DFT results

At the r²SCAN level, oxygen vacancy in amorphous mixed Sn–Zn oxide, metal ratio Sn:Zn = 1:1 (remark: a learned potential made the glass; not checked against measurements) shows a SD over sites of the lowest one-hop vacancy diffusion barrier, charge state +2 of 0.27 eV.
According to HISS, an H at an O vacancy site in amorphous In W oxide with In and W in the atomic ratio 14:1 (remark: a learned potential made the glass; not checked against measurements; only 4 of 12 sites gave a value; in r2SCAN it would probably ionise first at some sites) has a standard deviation over sites of the lowest single-hop barrier (charge +1, the O about the H rearrange) of 0.20 eV.
At the DD-PBE0 level, H interstitial in an amorphous In-La mixed oxide (In:La = 5:1 by moles of metal) (remark: a learned potential made the glass; not checked against measurements; a larger cell would probably lower r2SCAN's barrier at some sites) shows a site-to-site standard deviation of the minimum single-hop barrier from metal-bound H to a hydroxyl, q = -1 of 0.40 eV.
At the HISS level, Cl interstitial in amorphous In-Ga-Zn-O (In:Ga:Zn = 2:1:1) (remark: a learned potential made the glass; not checked against measurements; a lower hop is often missed; one hop doesn't show how mobile it is; the sites that gave a value needn't be typical) shows a std. dev. over sites of the minimum single-hop Cl migration energy, charge state -1 of 0.57 eV.
At the HSE06 (relaxed in HSE06) level, the O-site F dopant in amorphous InGaZnO (In/Ga/Zn = 1/3/2) (remark: a learned potential made the glass; not checked against measurements; a lower hop is often missed; one hop doesn't show how mobile it is; the sites that gave a value needn't be typical) shows a std. dev. over sites of the minimum single-hop F migration energy, charge state +1 of 0.45 eV.
According to HISS, an H at an O vacancy site in amorphous In Hf oxide with In and Hf in the atomic ratio 5:1 (remark: a learned potential made the glass; not checked against measurements; in r2SCAN it would probably ionise first at some sites) has a site-to-site standard deviation of the minimum single-hop barrier from metal-bound H to a hydroxyl, q = +1 of 0.36 eV and a standard deviation of the easiest single hop's barrier height over sites, for H hopping from metal to metal in charge state +1 of 0.47 eV.
At the HSE06 level, the O-site Cl dopant in amorphous InGaZnO (In/Ga/Zn = 5/1/3) (remark: a learned potential made the glass; not checked against measurements; a lower hop is often missed; one hop doesn't show how mobile it is) shows a std. dev. over sites of the minimum single-hop Cl migration energy, charge state +1 of 0.71 eV.
At the HSE06 (relaxed in HSE06) level, an O vacancy holding one H in amorphous In-Ge oxide (In:Ge = 5:1) (remark: a learned potential made the glass; not checked against measurements; in r2SCAN it would probably ionise first at some sites) shows a standard deviation of the easiest single hop's barrier height over sites, for H hopping from metal to metal in charge state +1 of 0.62 eV and a site-to-site standard deviation of the minimum single-hop barrier from metal-bound H to a hydroxyl, q = +1 of 0.34 eV.
At the HSE06 (relaxed in HSE06) level, an O vacancy holding two H in amorphous Ga-Zn oxide (Ga:Zn = 5:1) (remark: a learned potential made the glass; not checked against measurements) shows a site-to-site spread (1σ) in the lowest elementary-step reaction barrier from two metal-coordinated H to H2 at charge 0 of 0.22 eV.
At the DD-PBE0 level, Cl-doped amorphous In-Zn-O (one Cl_O, In:Zn = 1:5) (remark: a learned potential made the glass; not checked against measurements; a lower hop is often missed; one hop doesn't show how mobile it is; the sites that gave a value needn't be typical) shows a std. dev. over sites of the minimum single-hop Cl migration energy, charge state +1 of 0.79 eV.
At the HSE06 level, interstitial O in amorphous In-Ga-Zn oxide (In:Ga:Zn = 1:2:1) (remark: a learned potential made the glass; not checked against measurements; it may sooner change its charge at some sites; a lower hop is often missed) shows a standard deviation over sites of the lowest single-hop barrier (charge -2, the spare oxide ion moves on) of 0.33 eV.
At the HISS level, O vacancy in amorphous In–Sn–Zn–O with a cation ratio In:Sn:Zn of 4:1:1 (remark: a learned potential made the glass; not checked against measurements; only 5 of 24 sites gave a value; in r2SCAN it would probably ionise first at most sites; a larger cell would probably lower r2SCAN's barrier at most sites) shows a SD over sites of the lowest one-hop vacancy diffusion barrier, charge state 0 of 0.69 eV.
At the DD-PBE0 level, H interstitial in amorphous Ga-Sn-Zn-O (Ga:Sn:Zn = 1:2:4) (remark: a learned potential made the glass; not checked against measurements) shows a standard deviation over sites of the lowest single-hop barrier for proton transfer to another O, charge +1 of 0.29 eV and a standard deviation of the easiest single hop's barrier height over sites, for H hopping from metal to metal in charge state -1 of 0.41 eV.